Simulation summary

amorphous oxide with a metal composition of In:Ga:Zn = 1:4:1, In atom (bonded to 5 O; 3.82 Å from the defect) at an O vacancy (charge +2; the missing O was bonded to 3 Ga; nearest metals Ga at 1.7 Å, Ga at 2.3 Å, Ga at 2.3 Å, Ga at 3.4 Å and Ga at 3.6 Å) / HSE06 on r2SCAN geometries (remark: such values missed their lab check, which had only other elements; a learned potential made the glass) / ¹¹⁵In nuclear quadrupole coupling constant (C_Q) -368 MHz
otherwise H-saturated 2×1 Si0.75Ge0.25(001) surface, band of the umbrella of SiH3 bonded to Si (2 modes per cell) at the reacting site after the step Si2H6(g) → SiH3* + SiH3* (at the two atoms of one dimer (bare Si and bare Si)), 2.4 nm² cell / rev-vdW-DF2 (remark: not checked against measurements; the product may have lower forms) / absolute IR intensity A per cell (E-field perpendicular to the surface) 190 km/mol
one Br atom on free-standing graphene with a single C vacancy whose 3 rim atoms are replaced by N, at its deepest site / r2SCAN+rVV10 / distance from the midplane of the sheet 2.39 angstrom / Bader charge on Br -0.23 e / m_Br within the PAW augmentation sphere 0.00 μ_B / minimum guest-to-sheet bromine–carbon distance r_min 2.18 angstrom / max. atomic displacement (sheet) 0.52 angstrom / total spin moment Ms 0.00 μ_B
non-crystalline Ga2O3, O atom (bonded to 3 Ga at 1.81 to 2.15 Å), defect-free, quenched sample 6 / r2SCAN with semicore states (remark: such values missed their lab check; a learned potential made the glass) / ¹⁷O quadrupolar coupling constant C_Q 3.59 MHz
bare germanium (001) surface with a 2×1 reconstruction, band of the symmetric P-H stretch of PH2 bonded to Ge (one mode per cell) at the reacting site after the step PH3(g) → PH2* + H* (at the two atoms of one dimer (bare Ge and bare Ge)), 2.6 nm² cell / r2SCAN+rVV10 (remark: the product may have lower forms) / harmonic normal-mode frequency 2347 cm^-1 / anharmonic wavenumber estimated from a Morse potential 2255 cm^-1 / harmonic wavenumber after deuteration (H → D) 1684 cm^-1
amorphous In-Ga-O with In:Ga = 1:2, O atom (bonded to 3 Ga; 3.18 Å from the defect) at interstitial H (charge +1; as a hydroxyl; nearest metals Ga at 2.2 Å, Ga at 2.4 Å, Ga at 2.5 Å, In at 2.9 Å and Ga at 3.3 Å) / HSE06 on r2SCAN geometries (remark: such values missed their lab check; a learned potential made the glass) / ¹⁷O quadrupolar coupling constant C_Q 5.14 MHz
ruthenium(0001) carrying a quarter monolayer of oxygen in hcp hollows, (2×2), band of the W-O stretch of O bonded to Ru and W (one mode per cell) at the reacting site after the step WF6 → WF5* + F*, 1.0 nm² cell / r2SCAN+rVV10 (remark: the product may have lower forms) / average length of the stretching bonds 1.768 angstrom / longitudinal interatomic force constant (Cartesian IFC) of the bond 33.0 eV/Å²
amorphous oxide with a metal composition of In:Ga:Zn = 10:1:1, In atom (bonded to 6 O; 3.65 Å from the defect) at an O vacancy with one H 3.3 Å away (charge -1; as H on metal; the missing O was bonded to 2 Ga and 1 Zn; the metals nearest to the vacant site are Ga at 1.6 Å, In at 2.0 Å, Ga at 2.2 Å, Zn at 3.3 Å and In at 3.7 Å) / HSE06 on r2SCAN geometries (remark: such values missed their lab check, which had only other elements; a learned potential made the glass; it may ionize in a larger cell; metals trap two of the electrons, and in HSE06 such forms are almost never as stable as charge +1; includes a lasting rearrangement of the glass) / ¹¹⁵In nuclear quadrupole coupling constant (C_Q) 297 MHz